ZrPd2O6 (space group P-31m) | MACE-MPA-0+D3(BJ) (machine-learned potential) | formation energy: -1.4 eV per atom
C4Nb2TaW (space group R3m, #160) | DFT (PBEsol) | formation energy: -0.5 eV per atom
Mn2CoGa (space group P4/mmm) | MS2 | formation energy: -0.3 eV per atom
Au4In3Y2 (space group P-3m1, #164) | DFT (PBEsol) | formation energy: -0.6 eV per atom
Zn2SnAs3 (space group Cm), Cm order | DFT-LDA (remark: doubtful: it includes the strain energy of another functional's geometry) | formation energy: 0.0 eV per atom
ordered LaNiSn0.5Si0.5P (space group P4mm, #99) | DFT (r2SCAN) | formation energy: -0.9 eV per atom
Pd2PtSn4 (space group C2/m, #12) | optPBE-vdW | formation energy: -0.4 eV per atom
CoNiSi4Ta2 (space group Pm, #6) | r2SCAN+rVV10 | formation energy: -0.4 eV per atom
CdMnTe2 (space group R3m) | SevenNet-0+D3(BJ) (machine-learned potential) (remark: not the ground state) | formation energy: -0.2 eV per atom
Ir5Rh3 (space group I-4m2, #119) | RPA@r2SCAN (remark: doubtful: it includes the strain energy of another functional's geometry) | formation energy: 0.0 eV per atom
AlLaZn (space group P63mc, #186) | hybrid DFT (HSE06) (remark: doubtful: it includes the strain energy of another functional's geometry) | formation energy: -0.5 eV per atom
YLuBi (space group P4/nmm) | PET-OMAD-S (machine-learned potential) | formation energy: -0.6 eV per atom
ordered AuIn0.5Ga0.5S2 (space group I-42m, #121) | PET-MAD-S 1.6+D3(BJ) (machine-learned potential) | formation energy: -0.4 eV per atom
Ti2TaMoC3 (space group P-1), P-1 order with 80% unlike pairs | DFT-LDA (remark: doubtful: it includes the strain energy of another functional's geometry) | formation energy: -0.7 eV per atom
Ag2Cu2Ru3 (space group I4mm, #107) | optB88-vdW | formation energy: 0.3 eV per atom
L10 FeNi (space group P4/mmm, #123) | DFT (PBEsol) | formation energy: -0.1 eV per atom
FeHfZn4 (space group F-43m, #216) | SevenNet-l3i5 (machine-learned potential) | formation energy: -0.1 eV per atom
CaLiGe (space group P63/mmc) | BEEF-vdW | formation energy: -0.5 eV per atom
Li5Si (space group P-62m, #189) | DFT (PBEsol) | formation energy: -0.2 eV per atom
ordered CrTa0.5Nb0.5C2 (space group R3m, #160), R3m chemical order, 30% hetero-pairs | PET-OMat-S (machine-learned potential) | formation energy: -0.2 eV per atom
Ge2Sc2Te7 (space group C2/m, #12) | LAK (remark: doubtful: it includes the strain energy of another functional's geometry) | formation energy: -0.4 eV per atom
HgV (space group P21/m, #11) | RPA@PBEsol (remark: doubtful: it includes the strain energy of another functional's geometry) | formation energy: 0.2 eV per atom
W2ZnC (space group R-3m) | SevenNet-0 (machine-learned potential) (remark: doubtful: it relaxed to a cell whose proportions differ from the given one's by over 8%) | formation energy: 0.1 eV per atom
CdSn5Te6 (space group C2/m, #12) | hybrid DFT (HSE06) (remark: doubtful: it includes the strain energy of another functional's geometry) | formation energy: -0.3 eV per atom